r²SCAN+rVV10 predicts that the reaction O-H* + Hf(NMe2)4 → O-Hf(NMe2)3* + HNMe2 (Hf(NMe2)4 = tetrakis(dimethylamido)hafnium) at a full inhibitor layer of imidazole (bound by imidazole + OH* → C3H3N2* + H2O; 3.3 per nm²) on amorphous HfO2 film surface with an areal OH density of 6.7/nm² (A = 1.19 nm² per cell) (remark: not checked against measurements; one patch of a glass that a learned potential made) has a transition-state energy (relative to the separated reactants) of -1.22 eV, a shift of the transition-state energy by the inhibitor (inhibited less uninhibited surface, each at its best site) of 0.84 eV, a reaction energy (from the separated reactants to the adsorbed products) of -1.87 eV and a reaction energy (from the separated reactants to the separated products) of -2.21 eV.
transition-state theory on rev-vdW-DF2//r²SCAN+rVV10 predicts that the reaction [C2H3O2]* + Ru(EtCp)(NC4H4) → EtCp* + [C2H3O2]Ru(NC4H4)* (Ru(EtCp)(NC4H4) = (ethylcyclopentadienyl)(pyrrolyl)ruthenium) at a full inhibitor layer of acetic acid (bound by AcOH → C2H3O2* + ½ H2; 5.6 per nm²) on bare TiN(100) slab (1.78 nm² periodic slab, gas held at 10 Pa) (remark: not checked against measurements; from a constrained structure, not a true saddle; its electronic state is in doubt; the final products' energy is unknown; with estimated vibrations) has a log10 of the net rate per site in s⁻¹, ignoring competing reactions (150 °C) of -59.0, a log10 of the net rate per site in s⁻¹, ignoring competing reactions (250 °C) of -47.9 and a log10 of the net rate per site in s⁻¹, ignoring competing reactions (350 °C) of -40.3.